First-principles data

PBEsol ΔSCF on r2SCAN+rVV10 geometries gives a C atom (in C2H5; bonded to 2 H and C, and to 3 Cu of the surface) of the adsorbed product of the step ZnEt* → Zn* + Et* (earlier: ZnEt2 dissociates at its bond to Et) on bare Cu(111) (coverage 1.14 per nm²) (remark: not checked against measurements; the product may have lower forms) a C 1s core-level shift vs. C bonded to 3 H and C in gaseous DEZ (adsorbate-free surface work function added) of -1.63 eV.

rev-vdW-DF2 predicts that the bond-breaking step CCO* → C2* + oxygen adatom on rhodium (211) with a preadsorbed CHC density of 3.7 nm⁻² (1.07 nm² cell) (remark: the barrier may be too high, as the path starts above the reactants' lowest state; the layer rearranges into a higher form than its reference, and a lower one may exist) has a stretched C-O bond length in the TS geometry (bond breaking) of 2.13 Å, a ν_imag of the transition state (magnitude, slab frozen) of 316 cm⁻¹, a Q_ads^TS (Bader, net) of -1.18 e and a ZPVE correction to the forward barrier height of -0.06 eV.

HISS predicts that Ga on Si's site next to Zr on Si's site in α-quartz SiO2 (space group P3221) (net spin 2 μB at charge +1 and 1 μB at charge 0, in a metastable form at charge 0) (remark: it has rearranged away from the named sites; the same atoms are lower as another defect; the carrier changes its orbital on the way; one vibration describes it poorly; from an extrapolated curve; such barriers missed their lab check, and real ones can be far lower) has a non-radiative electron-capture barrier by Marcus theory, starting from charge state +1 of 2.18 eV, a classical hole trapping barrier from configuration-coordinate potential energy curves, defect charge 0 before capture of 1.62 eV and a nonradiative hole capture barrier in the Marcus approximation, charge state 0 before capture of 0.26 eV.

DFT-r2SCAN gives an O atom (bonded to 2 In and 2 Zn; 3.72 Å from the defect) at an O vacancy holding one H (charge -1; as H on metal; the missing O was bonded to 1 In and 3 Zn; nearest metals Zn at 2.0 Å, Zn at 2.2 Å, In at 2.2 Å, Zn at 2.4 Å and Zn at 3.2 Å) in non-crystalline In–Ga–Zn oxide with [In]:[Ga]:[Zn] = 2:1:3 (remark: such values missed their lab check; a learned potential made the glass; it may ionize in a larger cell; metals trap two of the electrons, and in HSE06 such forms are almost never as stable as charge +1) a NQCC C_Q for ¹⁷O of 2.09 MHz and a quadrupolar asymmetry parameter ηQ of 0.47.